DFT results

Within r2SCAN ΔSCF, a Zn atom (with a share of the trapped electrons; neighbours O at 2.06 and 2.08 Å; nearest metal Zn at 2.53 Å; 1.34 Å from the defect) at an O vacancy holding one H (charge -1; as H on metal; the missing O was bonded to 2 Ga and 2 Zn; nearest metals Zn at 1.3 Å, Zn at 1.6 Å, Ga at 2.3 Å, In at 2.8 Å and Ga at 3.2 Å) in amorphous InGaZnO4 (cooled at 3 K/ps) (remark: not checked against measurements; a learned potential made the glass; it may ionize in a larger cell; metals trap two of the electrons, and in HSE06 such forms are almost never as stable as charge +1; without the cell's charged background, about 0.2 eV higher per unit of positive charge) is found to have a zinc 2p core-level binding energy minus its mean value in the film without defects of 0.01 eV.
The reaction [C4H10O3P]* + Ru(PhEt)(Et-chd) → [C4H10O3P]Ru(PhEt)* + Et-chd (Ru(PhEt)(Et-chd) = (1-ethyl-1,4-cyclohexadiene)(ethylbenzene)ruthenium) at a full inhibitor layer of butylphosphonic acid (bound by BuPO3H2 → PC4H10O3* + ½ H2; 5.6 per nm²), less one molecule per cell, on bare TiN(100) surface (in-plane cell area 1.78 nm², pressure of the gas 10 Pa) was studied in transition-state theory on rev-vdW-DF2//r2SCAN+rVV10 (remark: not checked against measurements; from a constrained structure, not a true saddle; its electronic state is in doubt; the final products' energy is unknown; with estimated vibrations), where its log10 of the site-normalised net rate (s⁻¹) at 150 °C, parallel reactions not considered equals -68.0, its log10 of the site-normalised net rate (s⁻¹) at 250 °C, parallel reactions not considered equals -55.3 and its log10 of the site-normalised net rate (s⁻¹) at 350 °C, parallel reactions not considered equals -46.6.
Within HSE06, interstitial arsenic diffusion in cubic C [Fd-3m] (path: the lowest for long-range travel, charge +1) (remark: a change of spin could lower the barrier; the same calculation in r2SCAN missed its lab check) is found to have a ΔV_m (> 0 if the migration barrier rises under compression) of 0.6 Å^3, a rate of change of the diffusion barrier with equibiaxial tensile strain in the (001) plane, lowest value over orientations of -285 meV/%, a highest slope of migration energy vs. tensile biaxial strain in the (001) plane among hop orientations of 217 meV/%, a (∂E_m/∂ε)_min over orientations, uniaxial stress along [110], tension positive of -144 meV/% and an upper limit over orientations of the slope of hopping barrier versus tensile strain, uniaxial loading along [110] of 124 meV/%.
The reaction Si-H* + PH2(tBu) → Si-PH2* + isobutane (PH2(tBu) = (tert-butyl)phosphine) on Si(110):H with one Si–H bond per top-layer atom (1.25 nm² of surface per supercell) was studied in ωB97M-V//r2SCAN+rVV10 (remark: not checked against measurements), where its reaction energy to the fully separated products, referenced to the separated reactants equals -0.62 eV.
The germanium–carbon complex (Ge_{Si}–C_{O}) in low quartz (SiO2) (charge 0, spin 1, about C1 symmetry, nucleus: Si with 3 O at 1.60 to 1.62 Å and 1 C at 1.79 Å, 1.79 Å from the atom with the most spin) was studied in HSE06 (remark: the isotropic part lacks core polarization), where its ²⁹Si A-tensor principal component of least magnitude equals 20.2 MHz, its ²⁹Si A-tensor principal component of second-largest magnitude equals 23.8 MHz and its silicon-29 hyperfine interaction along the principal axis of strongest coupling equals 27.1 MHz.
near-interfacial V_O in an amorphous Al2O3/In3GaZn2O8 bilayer, both layers amorphous (a-In3GaZn2O8 side, 1.4 Å from interface 2, local coordination 1 Ga + 2 In + 1 Zn) was studied in HSE06 (remark: one site in one model; a metastable level; the glass itself may hold the carrier; not converged with the cell's size; this method missed its lab check), where its (+1/0) charge transition level above the VBM of amorphous In3GaZn2O8 equals 1.82 eV, its (+1/0) charge transition level below the CBM of amorphous In3GaZn2O8 equals 0.44 eV, its (+1/0) charge transition level above the VBM of amorphous Al2O3 equals 2.32 eV and its (+1/0) charge transition level below the CBM of amorphous Al2O3 equals 3.12 eV.
The band of the Mo-C stretch of C bonded to Mo and O (the lower in wavenumber of 2 such; one mode per cell) at the reacting site after the step Mo(CO)6 → Mo(CO)5* + CO on β-phase Si3N4 (0001) surface with areal densities of 6.0 NH2/nm² and 6.0 NH/nm² (computational cell 1.5 nm² in area) was studied in PBEsol (remark: the product may have lower forms), where its average length of the bonds undergoing the stretching vibration equals 2.003 Å.
single Bi atom on free-standing monolayer 1H-WS2 with a V_WS6 vacancy complex (one W and its six S neighbours missing) was studied in HSE06+rVV10 on r2SCAN+rVV10 geometries (remark: the same calculation in r2SCAN+rVV10 missed its lab check; the empty opening is metastable), where its maximum binding energy over all sites, relative to the free atom (positive = bound) equals 6.85 eV and its energy at the most stable site relative to an adatom on the pristine sheet equals -6.53 eV.
In(CH3COCHCOCH3)3 in solid form (P21/c molecular solid, 4 f.u. in each primitive cell, hypothetical packing borrowed from the analogous chromium compound) was studied in rev-vdW-DF2 (remark: this method missed its lab check on differences between like compounds; melting and decomposition are ignored; this method overstates metal-organics' vapor pressures, on average over tenfold; a very soft mode may overstate the entropy and pressure; this functional's sublimation energies depend on the pseudopotentials), where its base-10 logarithm of the vapor pressure in Pa at 25 °C equals -3.2, its base-10 logarithm of the vapor pressure in Pa at 50 °C equals -1.3, its base-10 logarithm of the vapor pressure in Pa at 100 °C equals 1.6, its base-10 logarithm of the vapor pressure in Pa at 150 °C equals 3.9 and its T_subl at p_sat = 1 Torr equals 383 K.
Within PBEsol, a tungsten atom occupying a silicon lattice site (W_{Si}) in cubic Mo3 Si1 [Pm-3n] (remark: not checked against measurements) is found to have a formation energy relative to the most stable W site in the extreme Mo-rich limit, where a native defect has zero formation energy of 0.00 eV, a formation energy relative to the most stable W site in the extreme Si-rich limit, where a native defect has zero formation energy of 3.36 eV and an E_f − E_f,min for W sites at mid-range chemical potentials of 1.50 eV.
Within rev-vdW-DF2, the reaction Rh(CH2CHCHCH2)(Cp)* + O* → Rh(cyclo[CCHCHCHCH])(CH2CHCHCH2)* + OH* on Rh(111) is found to have a r(C···H) of the scissile bond in the transition structure of 1.38 Å, a H-O bond length in the transition state (forming bond) of 1.34 Å, a ν_imag of the transition state (magnitude, slab frozen) of 1606 cm^-1, a transition-state net Bader charge of the adsorbate of -0.67 e and a zero-point vibrational energy correction to the forward reaction barrier of -0.16 eV.
rutile-structured TiO2 ((101) film strained 50% of the way to the lattice of MoO2, space group P1, the ideal rutile cell's axes) was studied in r2SCAN+rVV10 (remark: not checked against measurements; its symmetry isn't settled), where its unit-cell edge length a equals 4.601 Å, its lattice constant b equals 4.716 Å, its unit-cell edge length c equals 2.937 Å, its V/Z equals 31.85 Å^3 and its largest departure of a unit-cell angle from 90° equals 1.4 °.
rutile-structured TiO2 with 2 aluminum substituted for titanium and 1 missing oxygen atom per 16 formula units (lowest arrangement found, stress-free, space group Fmm2, the ideal rutile cell's axes a ≤ b) was studied in r2SCAN+rVV10 (remark: not checked against measurements), where its unit-cell edge length a equals 4.568 Å, its lattice constant b equals 4.568 Å, its unit-cell edge length c equals 2.941 Å, its V/Z equals 30.68 Å^3 and its largest departure of a unit-cell angle from 90° equals 1.1 °.
(Zn, Ti)-codoped w-AlN with Zn on 8.33% and Ti on 8.33% of cation sites ((0001) film, 0% epitaxial strain, one Al40Zn4Ti4N48 SQS supercell, single-domain state) was studied in r2SCAN+rVV10 (remark: this method missed its lab check), where its d33,eff of a clamped film along the film normal equals 5.24 pm/V.
Within r2SCAN, interstitial C at the coincidence interface of Si-terminated CoSi2(111) with N-terminated wurtzite AlN(000-1) (lowest-energy site, one solute atom per 1.10 nm², 9:13 surface unit cell match, twist angle 13.9°, AlN strain 0.7% and 0.7%) (remark: an idealized interface, with no sites tried inside the AlN) is found to have a nearest Si neighbor distance of the C solute of 1.83 Å, a nearest Co neighbor distance of the C solute of 1.99 Å, a Bader charge on the C solute atom of -2.38 e and a Voronoi volume V_V of solute C of 9.9 Å^3.
orthorhombic PdSn (crystal structure from r2SCAN, cell edges b, a, c in order of increasing length) was studied in LAK + Boltzmann transport with a constant relaxation time (remark: the same calculation in r2SCAN missed its lab check on Hall coefficients for a constant mean free path; a component's sign depends on the scattering that is assumed), where its ordinary Hall coefficient R_0 at 295 K in a weak field parallel to a (negative for electron-like carriers) equals -0.016 ×10⁻¹⁰ m³/C, its ordinary low-field Hall coefficient R_H for B ∥ b at 295 K (negative for electrons) equals -3.91 ×10⁻¹⁰ m³/C, its low-field ordinary Hall coeff. (295 K, B ∥ c, n-type negative) equals 0.192 ×10⁻¹⁰ m³/C and its orientationally averaged weak-field ordinary Hall coefficient at 295 K equals -1.24 ×10⁻¹⁰ m³/C.
lone Au atom on a substrate-free h-BN monolayer having a single vacancy at an B site was studied in rev-vdW-DF2 on r2SCAN+rVV10 geometries (remark: the same calculation in r2SCAN+rVV10 missed its lab check), where its maximum binding energy over all sites, relative to the free atom (positive = bound) equals 3.89 eV, its E_TS (through-sheet penetration, free atom = 0) equals -3.13 eV, its energy at the most stable site relative to an adatom on the pristine sheet equals -3.52 eV and its saddle-point energy for permeation through the sheet, relative to an adatom on the pristine sheet equals -2.77 eV.
gaseous Mg(EtCp)2⁻ (doublet, anion of: bis(ethylcyclopentadienyl)magnesium) was studied in ωB97X-D3(BJ) (remark: the ion is at best metastable), where its shortest Mg–C bond length (central atom to ligand) equals 2.446 Å, its longest Mg–C distance from the central atom to a ligand equals 2.813 Å and its EtCp-Mg-EtCp angle equals 142 degrees.
Within PBE0-D3(BJ)//ωB97X-D3(BJ), the gas-phase dissociative electron attachment e⁻ + SiEt(OMe) → Si(OMe)⁻ + C2H5 (remark: not checked against measurements) is found to have an E_th (thermochemical, 0 K) of 2.27 eV.
The nitrogen–carbon complex (N_{O}–C_{Al}) in α-Al2O3 (charge -1, spin 1/2, about C1 symmetry, nucleus: C with 1 N at 1.38 Å and 2 O at 1.44 Å, part of the defect and with the most spin) was studied in r2SCAN on HSE06 geometries (remark: this charge is never the stable one), where its N↑ − N↓ in the atom's Voronoi cell equals 0.654 electrons.
the Cu vacancy on Al-terminated C2/m CuAl(11-1) (lowest-energy surface rearrangement found without enlarging the surface cell, lattice angle β = 125°) was studied in PBEsol + transition-state theory with r2SCAN vibrations (remark: the same calculation in r2SCAN missed its lab check on pure metals' adatoms; a lower path may exist; another, rearranged cut of this plane is lower; this form of the face wouldn't be stable in equilibrium), where its log10 D_defect (cm²/s) at 300 °C, ⊥ [1-10] equals -15.9.
gaseous SnCp⁺ (singlet, cation of: (cyclopentadienyl)tin) was studied in ωB97X-D3(BJ), where its Hirshfeld charge on Sn equals 0.70 e and its cyclopentadienyl Hirshfeld charge q(Cp) equals 0.30 e.
Within PBEsol on r2SCAN geometries, an extra Mo atom in amorphous AlN (mean over cells' lowest sites) (remark: not checked against measurements; a learned potential made the glass; charge or spin leaves the guest in some cells) is found to have a trap level E_t − E_v (+/0) of 1.45 eV.
Within r2SCAN, an O atom (bonded to 1 In and 3 Zn; 3.08 Å from the defect) at interstitial H (charge +1; as a hydroxyl; nearest metals Zn at 2.4 Å, Zn at 2.4 Å, In at 2.6 Å, Zn at 2.8 Å and Zn at 2.9 Å) in amorphous In-Ga-Zn-O (In:Ga:Zn = 3:1:1) (remark: not checked against measurements; a learned potential made the glass; without the cell's charged background, about 0.2 eV higher per unit of positive charge; with the core hole its sign may differ) is found to have an initial-state O 1s core-level binding energy shift relative to the O average in the defect-free film of 0.07 eV and a defect-induced initial-state shift in the O 1s binding energy of the same atom of 0.25 eV.